Calculated properties

Crystal & Space group & Functional & Effective hole mass parallel to a [m₀] & b-axis hole effective mass [m₀] & Hole mass parallel to the c-axis [m₀] \\
\hline
orthorhombic Sr2ZnSbAs & Cmc21 & r2SCAN+rVV10 & 0.11 & 0.56 & 0.64 \\